First-principles data

[BEEF-vdW] Sc3PdGa3Ge2 (P-62m): calculated Eg = 0.00 eV
[HSE06] KClF₆ (R3̄, #148): calculated Eg = 4.45 eV
[HSE06] MgHfN₂ (I4₁/amd, #141), +2.4% uniaxial strain along [100]: calculated Eg = 1.74 eV
[HSE06] wurtzite boron arsenide: calculated Eg = 1.80 eV [lab value: BAs (F-43m): band gap 1.8 eV (approximate value)]
[TASK] NaLi₃S₂ (P4̄m2, #115): calculated Eg = 5.27 eV
[LDA (VWN)] FrKBr₂ (R3̄m, #166): calculated Eg = 3.58 eV
[B3PW91] lanthanum lutetium oxide (LaLuO₃) (R3̄, #148): calculated Eg = 5.75 eV [lab value: LaLuO3 (perovskite, Pnma): optical gap 5.6 eV]
[DSH] KO (P63/mmc): calculated Eg = 7.19 eV
[GW (G0W0 from r2SCAN)] AlSiP (Cm, #8): calculated Eg = 1.72 eV
[WC] In₄Al₃P₄As₃ (R3m, #160): calculated Eg = 0.66 eV
[LDA] Rh₄Zn₃Al (I4/mmm, #139): calculated Eg = 0.00 eV
[HSE06] Au₃GaAlSb₅ (R3m, #160), on the lattice of In3GaAlSb5: calculated Eg = 0.00 eV